{"formula": "interstitial O near the interface of SiO2 on Si0.5Ge0.5(001) strained to Si", "case": "3.7 Å into the amorphous SiO2 from interface 2, bonded to 1 O + 1 Si at charge 0, bonded to 2 Si at charge -2", "xc": "r2SCAN", "remark": "one site in one model; shallow levels aren't counted; its depth differs with its charge", "thermodynamically stable charge state for all Fermi levels in the Si0.5Ge0.5 gap [e]": -2}